Simulation summary

Task: estimate the r²SCAN+U result for Ce$_4$Mn$_4$O$_{11}$ in #6 (remark: not an altermagnet).
Answer: current spin polarization P (maximized over direction) 0.00 %, largest altermagnetic splitting between spin-up and spin-down bands 0.00 eV and avg. altermagnetic splitting ΔE$_{avg}$ 0.000 eV

Task: estimate the r²SCAN+U result for Cr$_5$O$_{14}$Sr$_5$ in #166 (remark: not an altermagnet).
Answer: current spin polarization P (maximized over direction) 0.00 %, largest altermagnetic splitting between spin-up and spin-down bands 0.00 eV and avg. altermagnetic splitting ΔE$_{avg}$ 0.000 eV

Q: What does r2SCAN meta-GGA give for Al$_3$NiY$_{10}$ in #194 (remark: not an altermagnet)?
A: The current spin polarization P (maximized over direction) is 0.00 %, the largest altermagnetic splitting between spin-up and spin-down bands is 0.00 eV and the avg. altermagnetic splitting ΔE$_{avg}$ is 0.000 eV.

Q: What does r2SCAN meta-GGA give for Al$_{12}$Fe$_7$ in #2 (remark: not an altermagnet)?
A: The current spin polarization P (maximized over direction) is 0.00 %, the largest altermagnetic splitting between spin-up and spin-down bands is 0.00 eV and the avg. altermagnetic splitting ΔE$_{avg}$ is 0.000 eV.

Task: estimate the r2SCAN meta-GGA result for L12 CoPt$_3$ (remark: not an altermagnet).
Answer: current spin polarization P (maximized over direction) 0.00 %, largest altermagnetic splitting between spin-up and spin-down bands 0.00 eV and avg. altermagnetic splitting ΔE$_{avg}$ 0.000 eV

Q: What does r2SCAN meta-GGA give for Fe$_6$Ge$_5$ in #12 (remark: not an altermagnet)?
A: The current spin polarization P (maximized over direction) is 0.00 %, the largest altermagnetic splitting between spin-up and spin-down bands is 0.00 eV and the avg. altermagnetic splitting ΔE$_{avg}$ is 0.000 eV.

Q: What does r2SCAN meta-GGA give for Cu$_4$ErHg in #216 (remark: not an altermagnet)?
A: The current spin polarization P (maximized over direction) is 0.00 %, the largest altermagnetic splitting between spin-up and spin-down bands is 0.00 eV and the avg. altermagnetic splitting ΔE$_{avg}$ is 0.000 eV.

Task: estimate the r²SCAN+U result for B$_2$BaCuO$_5$ in #5 (remark: not an altermagnet).
Answer: current spin polarization P (maximized over direction) 0.00 %, largest altermagnetic splitting between spin-up and spin-down bands 0.00 eV and avg. altermagnetic splitting ΔE$_{avg}$ 0.000 eV

Q: What does r²SCAN+U give for La$_3$O$_6$V in #36 (remark: not an altermagnet)?
A: The current spin polarization P (maximized over direction) is 0.00 %, the largest altermagnetic splitting between spin-up and spin-down bands is 0.00 eV and the avg. altermagnetic splitting ΔE$_{avg}$ is 0.000 eV.

Task: estimate the r²SCAN+U result for wurtzite cobaltous oxide (remark: not an altermagnet).
Answer: current spin polarization P (maximized over direction) 0.00 %, largest altermagnetic splitting between spin-up and spin-down bands 0.00 eV and avg. altermagnetic splitting ΔE$_{avg}$ 0.000 eV

Q: What does r2SCAN meta-GGA give for Co$_4$MgTb in #216 (remark: not an altermagnet)?
A: The current spin polarization P (maximized over direction) is 0.00 %, the largest altermagnetic splitting between spin-up and spin-down bands is 0.00 eV and the avg. altermagnetic splitting ΔE$_{avg}$ is 0.000 eV.

Task: estimate the r²SCAN+U result for Na4CrO5 in P1 (remark: not an altermagnet).
Answer: current spin polarization P (maximized over direction) 0.00 %, largest altermagnetic splitting between spin-up and spin-down bands 0.00 eV and avg. altermagnetic splitting ΔE$_{avg}$ 0.000 eV

Q: What does r2SCAN meta-GGA give for η-carbide-type Co$_3$NW$_3$ (remark: not an altermagnet)?
A: The current spin polarization P (maximized over direction) is 0.00 %, the largest altermagnetic splitting between spin-up and spin-down bands is 0.00 eV and the avg. altermagnetic splitting ΔE$_{avg}$ is 0.000 eV.

Task: estimate the r²SCAN+U result for perovskite F$_3$RbV (remark: not an altermagnet).
Answer: current spin polarization P (maximized over direction) 0.00 %, largest altermagnetic splitting between spin-up and spin-down bands 0.00 eV and avg. altermagnetic splitting ΔE$_{avg}$ 0.000 eV

Task: estimate the r2SCAN meta-GGA result for Ni6AlGe in P4/mmm (remark: not an altermagnet).
Answer: current spin polarization P (maximized over direction) 0.00 %, largest altermagnetic splitting between spin-up and spin-down bands 0.00 eV and avg. altermagnetic splitting ΔE$_{avg}$ 0.000 eV

Task: estimate the r²SCAN+U result for O$_{12}$SnV$_6$ in #2 (remark: not an altermagnet).
Answer: current spin polarization P (maximized over direction) 0.00 %, largest altermagnetic splitting between spin-up and spin-down bands 0.00 eV and avg. altermagnetic splitting ΔE$_{avg}$ 0.000 eV